First-principles data

## Ca$_2$Bi$_2$Te$_5$(0001) surface (P$\bar{3}$m1)
r²SCAN+rVV10 results
surface energy: 0.15 J/m²

## tetradymite-type Hf$_2$PTe$_2$
r²SCAN+D4 results
volume: 25.0 Å³ per atom